Calculated properties

[r2SCAN meta-GGA] SnGa2Zn [Cmcm]: plasma frequency ωp = 7.27 eV, vF,rms = 11.4 ×10⁵ m/s, ρ0λ product = 11.2 ×10⁻¹⁶ Ω m², lowest Drude plasma frequency = 6.86 eV, ħω_p (max) = 7.67 eV, resistivity–mean free path product along the best axis = 10.2 ×10⁻¹⁶ Ω m²
[r²SCAN+rVV10] C11H11NO3 [P-1]: N 2p electron count per atom (filled states) = 3.7, DOS-weighted average of E − E_VBM over occupied N 2p states = -6.58 eV
[r2SCAN meta-GGA] In2AuPtLa [P4/nmm]: DOS at the Fermi level = 0.55 per eV per atom
[r2SCAN meta-GGA] Rh3Ca2Sb [R-3m]: incompressibility = 118 GPa
[HSE06 hybrid DFT] CeRaAs2 [R-3m]: calculated band gap = 1.0 eV
[r2SCAN meta-GGA] RhMg2Na3O6 [C2/m]: distance between the nearest rhodium and oxygen atoms = 1.95 Å, distance between the nearest magnesium and oxygen atoms = 2.08 Å, distance between the nearest sodium and oxygen atoms = 2.32 Å
[r2SCAN meta-GGA] GaZn5Y2 [Cmcm]: real part of the dielectric function at 633 nm = -7.6, imaginary part of the dielectric function at 633 nm = 17
[r²SCAN with spin–orbit coupling] B2 KCl [Pm-3m]: spin-splitting energy ΔE (VB) = 0.00 meV, spin-splitting coefficient αVB = 0.00 eV Å, spin splitting ΔCB = 0.00 meV, spin-splitting parameter α of the conduction band = 0.00 eV Å